crystal, space group, system, theory, remark, result
amorphous Si3N4 surface with 4.3 NH2 nm⁻² and 4.3 NH nm⁻², -, "reaction [C5H7O2]* + Ru(dmbd)(CO)3 → [C5H7O2]Ru(dmbd)(CO)2* + CO (Ru(dmbd)(CO)3 = tricarbonyl(2,3-dimethylbutadiene)ruthenium) at a full inhibitor layer of acetylacetone (enol) (bound by Hacac + NH2* → C5H7O2* + NH3; 3.4 per nm²), less one molecule per cell,, surface cell area 1.16 nm²", r2SCAN+rVV10, an unconfirmed saddle; one patch of a glass that a learned potential made; the slab has a lower form, Bader charge on the reacting O atom in the transition state -1.19 e; Bader charge on the reacting Ru atom in the transition state 0.90 e; Bader charge on the reacting C atom in the transition state 1.11 e
wurtzite-structure AlN with 33.3% of its cation sites occupied by Y, -, "(0001) film, in-plane biaxial strain -2%, a single quasi-random Al32Y16N48 configuration", LDA, the same calculation in HSE06 missed its lab check, computed bandgap (counting any defect levels) 2.82 eV
Ta in place of one Co atom 0.9 Å below the Co/Si-terminated CoSi(100) surface, -, -, rev-vdW-DF2, -, vertical position of Ta above the clean surface's outermost atoms -0.57 Å; off-site displacement of Ta 0.44 Å; shortest Ta–Si distance 2.56 Å; shortest Ta–Co distance 2.69 Å; atoms-in-molecules (AIM) charge of tantalum 1.00 e; maximum displacement of the host atoms 0.75 Å
bare (110) face of molybdenum, -, "FC6H4NH2 adsorbed, surface cell area 1.12 nm²", r2SCAN+rVV10, -, closest approach of the molecule's C to any surface Mo atom 2.16 Å; closest approach of the molecule's N to any surface Mo atom 2.30 Å; (d_ads − d_gas)/d_gas for the molecule's most stretched C-C bond 6 %; net Bader charge of the adsorbed molecule -1.14 e
rearranged F-containing amorphous HfO2 after replacement of 0.8 O/nm² with 2 F each, -, "reaction O(surface) + 2 HF(g) → 2 F(surface) + H2O(g), 1.20 nm² supercell", RPA@PBEsol//r2SCAN+rVV10, not checked against measurements; one patch of a glass that a learned potential made, mean energy change of the reaction on going from zero to this coverage -1.36 eV
adlayer of acac on Sc/Si-terminated ScSi(010) (axes c < a < b), -, "1.6 nm² cell, acac: acetylacetonate", RPBE//rev-vdW-DF2, not checked against measurements; the program warned about an electronic state, "Ē_f per adsorbate (θ = 3.8 nm⁻², zero of energy: CH4(g), H2O(g), H2(g)) 4.64 eV"
PH3 adsorbed on F-terminated Si(100)-(2×1) with one F per dimer atom, -, "molecular adsorbate, areal density 0.85 nm⁻²", r2SCAN+rVV10, -, minimum non-bonding separation of adsorbate P from surface F 2.98 Å; largest adsorption-induced change in P-H bond length -0.007 Å
gas-phase dissociative ionization e⁻ + ZnCl2(SMe2) → ZnCl(SMe2) + Cl⁺ + 2 e⁻, -, -, r2SCAN-D4//ωB97X-D3(BJ), not checked against measurements, 0 K thermochemical limit for the reaction 17.58 eV
H at an interstitial site in amorphous In-Zn oxide (In:Zn = 1:2 at. ratio), -, -, HSE06 (relaxed in HSE06), "a learned potential made the glass; not checked against measurements; the RPA puts such levels lower in energy; some of its traps are shallow in r2SCAN, and may ionise in a larger cell", "spread (1σ) of the +1/-1 defect transition level over sites 0.22 eV; standard deviation among sites of the charge-state transition level (+1/-1), after any energetically downhill hop in either charge state 0.22 eV; standard deviation over sites of the (+1/-1) transition level (only hydride configurations counted for charge -1) 0.19 eV"
the gas-phase ligand exchange Pt(CH2CHCH2)2 + Zn(C2H5)2 → Pt(CH2CHCH2)(C2H5) + Zn(CH2CHCH2)(C2H5), -, -, ωB97X-D3(BJ), -, d(Pt-C) for the reacting bond of reactant 1 2.11 Å; first-reactant Mayer bond order for the Pt–C bond that undergoes reaction 1.77; q_Hirshfeld(Pt) in the first reactant 0.27 e; length of the reacting Zn–C bond in the second reactant 1.96 Å; MBO of the reacting Zn–C bond in reactant 2 0.97; Hirshfeld partial charge on the Zn atom of the second reactant 0.48 e
a-InGaZnO4, -, "In atom (bonded to 5 O; 3.20 Å from the defect) at interstitial H (charge -1; as H on metal; nearest metals In at 1.7 Å, Ga at 2.4 Å, In at 2.6 Å, In at 3.1 Å and In at 3.2 Å)", r²SCAN, "such values missed their lab check, which had only other elements; a learned potential made the glass; usually not the lowest form at this charge", C_Q(¹¹⁵In) 168 MHz; quadrupole asymmetry parameter η 0.84
4H-SiC, P63mc, "Re on C's site, on the 2a site with 4 Si neighbours at a mean 1.89 Å", r2SCAN with HSE06 band edges, such peaks were too low in GaN, emission peak energy for radiative hole capture in charge state 0 1.55 eV
a free-standing (011) film of 8 cation layers cut from polar orthorhombic (Pca21) Hf0.5Zr0.5O2, -, "polar axis c, Hf and Zr in alternate planes, with 1 H2O taken up on each face per 37 Å² cell", one-shot HSE06 on r2SCAN+rVV10 orbitals and geometries, this method missed its lab check; it may have no barrier to the lower form; sensitive to the arrangement of H; only metastable; the k-mesh can miss a band edge, IE from the bulk valence band edge (P⁺ face) 6.70 eV; ionisation potential from the bulk valence band maximum at the negatively polarised face 8.71 eV
[CrO(O2)2(H2O)] species in an aqueous medium, -, "roughly pentagonal pyramidal, singlet, ligand bound by 4 O; ligand, in any protonation state: peroxide", B3LYP-D4/C-PCM with no outer waters, -, highest harmonic frequency 3768 1/cm
amorphous SiO2 with 4.1 OH per nm², -, "band of the antisymmetric Si-O stretch of O bonded to two Si (one mode per cell) at the reacting site after the step O-H* + SiMe3(OEt) → O-SiMe3* + EtOH, 1.5 nm² cell", GGA-PBEsol, "such values missed their lab check in r2SCAN+rVV10; one small patch, and a learned potential made the glass; the product may have lower forms", harmonic frequency 1014 1/cm
scission of surface-bound CH3NCO into surface-bound CH3N and CO on Ru(10-11), -, -, RPBE//rev-vdW-DF2, -, "activation energy from the adsorbed reactant 0.37 eV; Ea,app (from the gas-phase reactant) -0.68 eV"
sodium–platinum neutral-atom pair in isolation, -, "lowest electronic state found, relative to the separated-atom limit", scalar-relativistic CCSD(T), "not checked against measurements; lacks spin-orbit coupling, which matters here", interatomic potential at 0.9 Å 159.2 eV; interatomic potential at 1 Å 100.2 eV; interatomic potential at 1.1 Å 63.28 eV; interatomic potential at 1.2 Å 40.18 eV; interatomic potential at 1.3 Å 25.01 eV; interatomic potential at 1.4 Å 15.45 eV
the 180° domain wall on (10-10) in wurtzite GaN, -, the zigzag inversion boundary IDB*, r2SCAN+rVV10, this method missed its lab check, dilatation normal to the domain wall 5 pm
TiTaN2, "I41/amd, #141", "nickel diffusion via vacancies, atomically ordered alloy, impurity substituting for nitrogen and paired with a vacant nitrogen site", RPBE on r2SCAN geometries, the same calculation in r2SCAN missed its lab check, activation energy of diffusion at a fixed vacancy concentration 2.13 eV
MgO, Fm-3m, "Ni on Mg's site, neutral, 2 unpaired electrons, 1e20 defects/cm³", r2SCAN + T-matrix and Boltzmann transport, this method missed its lab check; leaves out scattering by the defect's spin or reorientation, lattice thermal conductivity at 300 K with defect scattering from the mass difference only 46.5 W/(m·K); lattice thermal conductivity κL at 300 K including only the force-constant perturbation of the defect 52.9 W/(m·K)
"(Na, F) co-substituted perovskite SrTiO3 (1 Na on Sr sites and 1 F on O sites per 8 formula units)", -, "lowest-energy configuration found, zero stress, space group Cm, pseudocubic axes with a ≤ b ≤ c", r2SCAN+rVV10, "this method missed its lab check; the cell is polar, so this may be a frozen ferroelectric's response; omits the quantum motion that keeps real SrTiO3 non-polar", wavenumber of the soft transverse optical phonon polarised along a 49 1/cm; frequency of the b-polarised soft phonon 49 1/cm; soft TO mode frequency for E ∥ c 99 1/cm; fractional soft-mode contribution to ε_ion along a 0.17; soft-mode fraction of the ionic dielectric constant along b 0.17; Δε_soft/ε_ion along c 0.82
wurtzite AlN co-doped with Zn (8.33% of cation sites) and Si (8.33% of cation sites), -, "-1% biaxially strained (0001) film, disorder represented by a single Al40Zn4Si4N48 SQS, concerted polarization flip through the flat-layered hexagonal structure", HSE06 on r2SCAN+rVV10 geometries, not checked against measurements, switching barrier Eb 529.9 meV per formula unit
perovskite-phase SrTiO3 with Ba occupying 1 of the Sr sites in 4 formula units, -, "(001) film at -2% biaxial strain, space group Cmm2, pseudocubic axes a ≤ b, single domain at 0 K and fixed strain", LDA, "the same calculation in r2SCAN+rVV10 missed its lab check; for one orientation of the dopants; the cell is polar, so this may be a frozen ferroelectric's response; omits the quantum motion that keeps real SrTiO3 non-polar", isotropic average of the static dielectric tensor 87.5; out-of-plane ε(0) 59.0; εs along a 93.9; static κ along the b axis 110; εc(0) 59.0
the coincidence interface of Ru(0001) with bcc Ta(110), -, "matched at 6:5 surface cells, rotated by 19.5°, Ta strained by 0.2% and -1.8%", GGA-PBEsol, not checked against measurements; an idealized interface, "work of separation for cleavage within the Ru, with its interfacial layer left attached 5.26 J/m^2"
unsupported (001) nanosheet comprising 3 cationic layers of orthorhombic Pca21-ZrO2, -, "polar axis ∥ c, H2O adsorbed on both sides (2 per side per 27 Å² cell), the positive side losing 1 H⁺ per cell to the negative side", r2SCAN on r2SCAN+rVV10 geometries, "not checked against measurements; rough, as the bare film leaves this phase", H2O adsorption energy per cell relative to the bare film (negative = favorable) -5.470 eV
the aqueous oxidation of the Si-H bond of Si(OH)2F-H by H2O2, -, "3 further explicit waters, etchant at 1 mol/L, multistep oxidation", ωB97M-V/C-PCM//B3LYP-D4, this method missed its lab check, Gibbs free energy of activation ΔG‡ at 25 °C for the greatest climb from the reactants or any previously reached minimum 105.9 kJ/mol; common logarithm of the transition-state theory (TST) rate per bond per second in 1 molar etchant at 25 °C -5.8
adsorbate-free Cu (111) facet, -, "F atom (bonded to Ge, and to Cu of the surface; F-Ge 1.97 Å, F-surface Cu 2.01 Å; one of 2 alike) of intact adsorbed GeF4, coverage 1.14 × 10¹⁴ cm⁻²", r2SCAN ΔSCF on r2SCAN+rVV10 geometries, "its lab check passed, but had no case like this; at best metastable, as a reacted form is lower", Fermi-referenced F 1s XPS binding energy calibrated to a single measured peak 682.97 eV
"hydroxylated (010) surface of β-Ga2O3 with terminal and bridging OH densities of 5.8 and 5.8 nm⁻², respectively", -, "reaction O-H* + InEt3 → O-InEt2* + C2H6 (first ligand exchange), 1.37 nm² supercell", ωB97M-V//r2SCAN+rVV10, not checked against measurements, "ΔE_ads before reaction (negative if bound) -1.34 eV; reaction energy ΔE, separated reactants → separated products -2.31 eV; energy change from the separated reactants to the separated products, at the energetically preferred site found -2.56 eV; energy of the adsorbed products relative to the separated reactants, before desorption -2.43 eV; product desorption energy 0.12 eV"
gaseous CBr2I, -, name: dibromoiodomethyl radical, r2SCAN-D4//ωB97X-D3(BJ), not checked against measurements, vertical IP 7.80 eV; vertical EA 0.90 eV; adiabatic electron affinity 2.32 eV; vertical photodetachment energy of the anion 3.09 eV
ligand exchange [Ni(H2O)6]²⁺ + C3H5NO2S²⁻ ⇄ [Ni(C3H5NO2S)(H2O)3]⁰ + 3 H2O in aqueous medium, -, "ligand, in any protonation state: L-cysteinate", LC-ωPBE-D3(BJ)/SMD//B3LYP-D4 with no outer waters, the same calculation in ωB97M-V/SMD missed its lab check; the method's mean absolute error on like measurements is 8.8 log units, log stability constant (log₁₀ K) at 25 °C 32.4
Sc in place of Al paired with O in place of N at the 180° domain wall on (21-30) in wurtzite AlN, -, "an IDB* with a kink every 2½ cells, whose step moves those kinks, charge +1, defect at (0.333, 0.667, 0) and (0.333, 0.667, 0.5) of the non-polar parent's cell, one defect per 82 Å² of wall", PBEsol on r2SCAN+rVV10 geometries, not checked against measurements, "barrier to domain-wall motion in the defect-free reference, same wall area 0.940 eV"
"La,F-codoped t-ZrO2 (P42/nmc) with 3.12% La on the cation sublattice and 1.56% F on the anion sublattice", -, "0 GPa, Zr31LaO63F quasirandom supercell, single configuration", HSE06 on r2SCAN+rVV10 geometries, not checked against measurements, computed bandgap (counting any defect levels) 5.63 eV